[PET-OMat-S (machine-learned potential)] cubic MgIrRhAl in F-43m: bulk modulus = 170 GPa
[optB86b-vdW] tetragonal KNaAl2Ge2 in P4mm, at 2 GPa: volume = 22.4 Å³ per atom
[MACE-MPA-0 (machine-learned potential)] tetragonal HfCo2NiGe2 in P-4m2: lowest optical phonon at the zone centre (negative if imaginary) = 45.01 cm⁻¹
[r²SCAN] rhombohedral Co4P4Se3S in R3: formation energy = -0.48 eV per atom